First-principles data

compound  space group  theory  magnetic moment [μB per atom]
intermetallic HfAu  P4/nmm, no. 129  DFT-r2SCAN  0.00
calcium nickel phosphide (CaNi4P3)  P4/mmm, no. 123  DFT-r2SCAN  0.00
nickel zinc gallium germanide (Ni5ZnGaGe)  Pmm2, no. 25  DFT-r2SCAN  0.00
β-vanadium pentoxide  P2_1/m, no. 11  r2SCAN+rVV10  0.00